Calculated properties

tetragonal MoTa5 [P4/mmm] | GGA-PBEsol | density of states within about 0.2 eV of the Fermi energy: 1.133 states/eV per atom
hexagonal Au2Bi3 [P63/mmc], (0001) surface, 13.3 Å thin film | HSE (remark: doubtful) | density of states within about 0.2 eV of the Fermi energy: 0.538 states/eV per atom
trigonal HfNSc [P3m1] | GGA-PBEsol | density of states within about 0.2 eV of the Fermi energy: 0.689 states/eV per atom | mean Fermi speed: 2.714 10⁵ m/s | polycrystalline shear modulus in the Voigt-Reuss-Hill approximation: 41.34 GPa | aggregate Young's modulus Y (VRH): 112.4 GPa | elastic stiffness constant C11: 290.8 GPa | elastic stiffness constant C12: 48.63 GPa
rhombohedral Ag2SrZn [R3m], (11-20) surface, 6.8 Å thin film | rev-vdW-DF2 (remark: doubtful: the cells may differ in a second way, such as a distortion that only some of them made, so their differences needn't come from the stated change) | density of states within about 0.2 eV of the Fermi energy: 0.504 states/eV per atom
trigonal Au2LaMgZn2 [P-3m1], (11-20) surface, 6.7 Å thin film | GGA-PBEsol | density of states within about 0.2 eV of the Fermi energy: 0.660 states/eV per atom
TaV3Te8 [R-3m], sheet, 1 layer | rev-vdW-DF2 | density of states within about 0.2 eV of the Fermi energy: 0.564 states/eV per atom | spin polarization P close to the Fermi level: 8.39 % | highest spin magnetic moment among all atomic sites: 1.113 μB
MoSi2, (101) slab, ~12 Å thick, outermost Si replaced by Ge | HSE | density of states within about 0.2 eV of the Fermi energy: 0.383 states/eV per atom
tetragonal CuNiZr4 [P4/mcc], (101) surface, 4.0 Å thin film | HISS+SOC | density of states within about 0.2 eV of the Fermi energy: 0.817 states/eV per atom